Computed values

Y5Rh2Ag in I4/mcm, no. 140 by r²SCAN => absorption of a small sphere in water (400 to 700 nm) 20 μm²/μm³, absorption of a small sphere in water (700 to 1350 nm) 5.4 μm²/μm³
La4Rh2Pd5 in P2/m by r²SCAN => absorption of a small sphere in water (400 to 700 nm) 13 μm²/μm³, absorption of a small sphere in water (700 to 1350 nm) 5.5 μm²/μm³
PaCo2Ni in P4/mmm, no. 123 by r²SCAN => absorption of a small sphere in water (400 to 700 nm) 5.8 μm²/μm³, absorption of a small sphere in water (700 to 1350 nm) 3.3 μm²/μm³
LaZn5Ga7 in Imm2 by r²SCAN => absorption of a small sphere in water (400 to 700 nm) 6.9 μm²/μm³, absorption of a small sphere in water (700 to 1350 nm) 1.6 μm²/μm³
La2Pt4Ge3P in Pm, no. 6 by r²SCAN => absorption of a small sphere in water (400 to 700 nm) 19 μm²/μm³, absorption of a small sphere in water (700 to 1350 nm) 7.4 μm²/μm³
PrPtSb in P63mc, no. 186 by r²SCAN => absorption of a small sphere in water (400 to 700 nm) 16 μm²/μm³, absorption of a small sphere in water (700 to 1350 nm) 3.8 μm²/μm³
LaRh3GeB in Cmcm by r²SCAN => absorption of a small sphere in water (400 to 700 nm) 14 μm²/μm³, absorption of a small sphere in water (700 to 1350 nm) 4.3 μm²/μm³
SrPd9As2 in I41/amd by r²SCAN => absorption of a small sphere in water (400 to 700 nm) 18 μm²/μm³, absorption of a small sphere in water (700 to 1350 nm) 4.5 μm²/μm³